DFT results

ScWSi in P-62m, (30-31) surface
functional: LDA
surface energy γ: 2.34 J/m2

Ni4Pt5(109) surface in I4/mmm
functional: r2SCAN+rVV10
surface energy γ: 2.14 J/m2

Be2Sn2AsP3(110) surface in C2
functional: r2SCAN+rVV10
surface energy γ: 1.16 J/m2

cubic strontium titanium trioxide(210) surface in Pm-3m
functional: r2SCAN+rVV10
surface energy γ: 1.50 J/m2

NbReSi(11-21) surface in P-62m
functional: r²SCAN
surface energy γ: 2.15 J/m2

Ga2SbTe3 in Immm, (001) surface
functional: RPBE
surface energy γ: 0.05 J/m2

MgHgSe2(110) surface in I-42d
functional: r2SCAN+rVV10
surface energy γ: 0.45 J/m2

Ca3Au3In(101) surface in Pnma
functional: r²SCAN
surface energy γ: 0.79 J/m2

arsenic monoselenide(110) surface in P2_1/c
functional: r2SCAN+rVV10
surface energy γ: 0.20 J/m2

TiGeO4(310) surface in Cmmm
functional: r2SCAN+rVV10
surface energy γ: 1.38 J/m2

LaZn3Ge(110) surface in I4mm
functional: r²SCAN
surface energy γ: 1.16 J/m2

Ba3SrSb2O9(012) surface in P-1
functional: r²SCAN
surface energy γ: 1.03 J/m2

SrLa17Sc6O36(1-10) surface in P1
functional: r²SCAN
surface energy γ: 0.96 J/m2

FeCo3Ga2(102) surface in P4/mmm
functional: r²SCAN
surface energy γ: 2.09 J/m2

Tl2CdSiTe4(100) surface in I-42m
functional: r2SCAN+rVV10
surface energy γ: 0.31 J/m2

Tb5Se4(0001) surface in R-3m
functional: r²SCAN
surface energy γ: 1.02 J/m2

beta-tungsten monoboride(111) surface
functional: r²SCAN
surface energy γ: 2.32 J/m2

Zr4CoCu(301) surface in I422
functional: r²SCAN
surface energy γ: 1.91 J/m2

Ir5ZnGa4(001) surface in P4/mmm
functional: r²SCAN
surface energy γ: 1.73 J/m2

TiGeSi(11-1) surface in C2/c
functional: r²SCAN
surface energy γ: 1.34 J/m2

Hf2NbMn8Al in P3m1, (0001) surface
functional: r²SCAN
surface energy γ: 2.52 J/m2

CsBSe3(100) surface in P2_1/c
functional: r²SCAN
surface energy γ: 0.16 J/m2

Li3Al2(01-18) surface in R-3m
functional: r²SCAN
surface energy γ: 0.82 J/m2

Y2ZrPd3Al3(122) surface in Amm2
functional: r2SCAN+rVV10
surface energy γ: 1.66 J/m2

ScZrMnCo3 in R3m, (10-11) surface
functional: r²SCAN
surface energy γ: 2.20 J/m2

LaIn3(100) surface in Pm-3m
functional: r²SCAN
surface energy γ: 0.81 J/m2

CsCl-type VTc(110) surface
functional: r²SCAN
surface energy γ: 3.22 J/m2

YZrSb(001) surface in I4/mmm
functional: r2SCAN+rVV10
surface energy γ: 1.05 J/m2

TiCrAs(10-11) surface in P-62m
functional: r²SCAN
surface energy γ: 1.59 J/m2

Y6Bi17NiO36(1-10) surface in P1
functional: r²SCAN
remark: perhaps lowered by a distortion
surface energy γ: 0.40 J/m2

MnCoGe4 in I4/m, (110) surface
functional: r²SCAN
surface energy γ: 0.76 J/m2

RbHgSbSe3(111) surface in P2_1/c
functional: r2SCAN+rVV10
surface energy γ: 0.30 J/m2